{"compound": "fluorite-type CoSi2", "space_group": "Fm-3m", "method": "PBEsol", "density of states within about 0.2 eV of the Fermi level [states/eV per atom]": 0.342, "mean Fermi velocity [10⁵ m/s]": 7.488}
{"compound": "Ga₂TeS", "space_group": "#123", "method": "r²SCAN", "remark": "doubtful", "density of states within about 0.2 eV of the Fermi level [states/eV per atom]": 0.370, "mean Fermi velocity [10⁵ m/s]": 7.244}
{"compound": "LiPd₂Sn", "space_group": "#225", "method": "PBEsol", "density of states within about 0.2 eV of the Fermi level [states/eV per atom]": 0.397, "mean Fermi velocity [10⁵ m/s]": 8.640}
{"compound": "face-centered cubic Rh", "method": "PBE", "density of states within about 0.2 eV of the Fermi level [states/eV per atom]": 1.363, "mean Fermi velocity [10⁵ m/s]": 5.887, "shear modulus (Hill average) [GPa]": 154.0, "Young's modulus (Hill average) [GPa]": 385.3, "elastic constant C11 [GPa]": 412.9, "elastic constant C12 [GPa]": 181.2, "expt.": "shear modulus 154.2 GPa, Young's modulus 386 GPa (fcc), C11 413 GPa (single crystal), C12 194 GPa (single crystal)"}